With LC-ωPBE-D3(BJ)/SMD//B3LYP-D4, we obtain for the aqueous cleavage of the Ge-H bond of Ge(GeH3)2(SiH3)-H (a cluster model of SiGe) by HF (3 further explicit waters, etchant at 1 mol/L, direct path with no adduct) (remark: this method missed its lab check; the change with temperature is unreliable; ωB97M-V's barriers for Ge and SiGe are far above those from measured etch rates) a log10(k_Eyring/s⁻¹) per bond at 80 °C with 1 mol/L etchant of -10.5.
Calculations on the aqueous cleavage of the Si-Sn bond of SiF3-SnH3 (a cluster model of SiGeSn) by water (3 further explicit waters, in pure water, associative path) with ωB97M-V/C-PCM//B3LYP-D4 (remark: this method missed its lab check; the change with temperature is unreliable) yield a log₁₀(k_TST/s⁻¹) per bond (pure H₂O, 80 °C) of 1.6 and a log₁₀(k_TST/s⁻¹) per bond (pure H₂O, 160 °C) of 2.1.
With LC-ωPBE-D3(BJ)/SMD//B3LYP-D4, we obtain for the aqueous cleavage of the Sn-O bond of Sn(OH)3-OSn(OH)2CH3 (a cluster model of a tin-oxo resist) by OH⁻ (hydrolysis reaction, 3 additional explicit waters, etchant concentration 1 mol/L) (remark: this method missed its lab check; the change with temperature is unreliable; the metal has fewer neighbors than in many solids, so may react far more easily than its film; the metal may hold too few waters; ωB97M-V's barriers on metals are below measured ones; forms with a further bridge, which can be much lower, were left out) a log10(k_Eyring/s⁻¹) per bond at 80 °C with 1 mol/L etchant of 8.8.
With LC-ωPBE-D3(BJ)/SMD//B3LYP-D4, we obtain for acid hydrolysis of the Si–N bond in the silicon nitride cluster model Si(NH2)F2-NHSiH3 by H3O⁺ in aqueous solution (3 added explicit waters, c(etchant) = 1 mol/L, along the associative path) (remark: this method missed its lab check; the change with temperature is unreliable; probably overstates the barrier, as another protonated group would leave first; ωB97M-V's Si-N barriers are far below those from measured etch rates) a log10(k_Eyring/s⁻¹) per bond at 80 °C with 1 mol/L etchant of 5.5 and a log10(k_Eyring/s⁻¹) per bond at 160 °C with 1 mol/L etchant of 5.3.
Calculations on the aqueous cleavage of the Si-Si bond of Si(OSiH3)2(SiH3)-SiH3 (a cluster model of silicon under its native oxide) by F⁻ (3 added explicit waters, c(etchant) = 1 mol/L, along the associative path) with LC-ωPBE-D3(BJ)/SMD//B3LYP-D4 (remark: this method missed its lab check; the change with temperature is unreliable; rough, as its top isn't a saddle) yield a log10(k_Eyring/s⁻¹) per bond at 80 °C with 1 mol/L etchant of 0.0.
With r2SCAN-D4/SMD//B3LYP-D4, we obtain for the aqueous cleavage of the Si-N bond of Si(NH2)3-N(SiH3)2 (a cluster model of silicon nitride) by H3PO4 (3 further explicit waters, etchant at 1 mol/L, associative path) (remark: this method missed its lab check; the change with temperature is unreliable; probably overstates the barrier, as another protonated group would leave first; ωB97M-V's Si-N barriers are far below those from measured etch rates) a log10(k_Eyring/s⁻¹) per bond at 80 °C with 1 mol/L etchant of 3.8 and a log10(k_Eyring/s⁻¹) per bond at 160 °C with 1 mol/L etchant of 5.3.
Calculations on Ge-H cleavage by HF2⁻(aq) in Ge(OH)3-H (3 added explicit waters, c(etchant) = 1 mol/L, along the associative path) with r2SCAN-D4/SMD//B3LYP-D4 (remark: this method missed its lab check; the change with temperature is unreliable; ωB97M-V's barriers for Ge and SiGe are far above those from measured etch rates) yield a log10(k_Eyring/s⁻¹) per bond at 80 °C with 1 mol/L etchant of -1.6.
Calculations on the combined attack of H3PO4 and H3O⁺ on a Si(OH)2F-OSi(OH)3 cluster representing SiO2 with Si–O bond rupture in aqueous medium (3 extra explicit H2O, [preassociated etchant] = 1 M, associative mechanism) with r2SCAN-D4/SMD//B3LYP-D4 (remark: this method missed its lab check; the change with temperature is unreliable) yield a log10 of the per-bond transition state theory rate in s⁻¹ at 80 °C with 1 M preformed etchant complex of 4.4 and a log10 of the per-bond transition state theory rate in s⁻¹ at 160 °C with 1 M preformed etchant complex of 3.8.
Calculations on the Ge-N bond-breaking reaction in wet etching of an oxidized germanium nitride surface (modeled as the cluster Ge(OH)3-NHGe(OH)3) by aqueous HCl (3 extra explicit H2O, [preassociated etchant] = 1 M, associative mechanism) with PBE0-D3(BJ)/SMD//B3LYP-D4 (remark: this method missed its lab check; the change with temperature is unreliable) yield a log10 of the per-bond transition state theory rate in s⁻¹ at 80 °C with 1 M preformed etchant complex of 8.1.
Calculations on the F⁻-promoted hydrolytic rupture of the silicon–silicon bond in a SiH(SiH3)2-SiH3 cluster representing silicon in aqueous medium (3 added explicit waters, c(etchant) = 1 mol/L, along the associative path) with ωB97M-V/C-PCM//B3LYP-D4 (remark: this method missed its lab check; the change with temperature is unreliable) yield a log10(k_Eyring/s⁻¹) per bond at 80 °C with 1 mol/L etchant of -6.5.
Calculations on the aqueous cleavage of the B-O bond of B(OH)2-OSi(OH)3 (a cluster model of borosilicate glass) by water (helped by acetic acid) (3 added explicit waters, c(etchant) = 1 mol/L, along the associative path) with ωB97M-V/C-PCM//B3LYP-D4 (remark: this method missed its lab check; the change with temperature is unreliable) yield a log10(k_Eyring/s⁻¹) per bond at 80 °C with 1 mol/L etchant of 3.8.
Calculations on the cleavage of the B–O bond in the borosilicate glass model cluster BF2-OSi(OH)3 by aqueous HF (3 added explicit waters, c(etchant) = 1 mol/L, along the associative path) with LC-ωPBE-D3(BJ)/SMD//B3LYP-D4 (remark: this method missed its lab check; the change with temperature is unreliable; rough, as its top isn't a saddle) yield a log10(k_Eyring/s⁻¹) per bond at 80 °C with 1 mol/L etchant of -0.7.